| Compound | Space group | Case | Method | Result |
|---|---|---|---|---|
| Si | - | Mo substitutional (MoSi), charge -1, spin 1/2, about D2d symmetry, nucleus: Si with 4 Si at 2.35 to 2.36 Å, 5.94 Å from the atom with the most spin, mean of 4 alike | r²SCAN on HSE06 geometries | net spin on the atom (in its Voronoi cell) 0.003 electrons |
| 4H-SiC | P63mc, No. 186 | Y incorporated on the Si sublattice (YSi), 4H polytype, charge 0, spin 1/2, on the quasi-cubic site of Si, about Cs symmetry, nucleus: Y with 5 C at 2.20 to 2.91 Å, part of the defect, 2.23 Å from the atom with the most spin | HSE | net spin on the atom (in its Voronoi cell) 0.085 electrons; net s spin on the atom (in its PAW sphere) 0.001 electrons; net p spin on the atom (in its PAW sphere) 0.074 electrons; net d spin on the atom (in its PAW sphere) 0.108 electrons; net f spin on the atom (in its PAW sphere) 0.008 electrons |